1. CoFe (equiatomic iron-cobalt) (Pm-3m), shear plane (112), shear direction [-1-11], remaining stresses zero: PBEsol cell magnetic moment M_tot (2 atoms, 0% shear strain) 4.46 μB, cell magnetic moment M_tot (2 atoms, 1.4% shear strain) 4.46 μB, cell magnetic moment M_tot (2 atoms, 3.5% shear strain) 4.45 μB, cell magnetic moment M_tot (2 atoms, 7% shear strain) 4.44 μB, cell magnetic moment M_tot (2 atoms, 10.5% shear strain) 4.41 μB, cell magnetic moment M_tot (2 atoms, 14% shear strain) 4.37 μB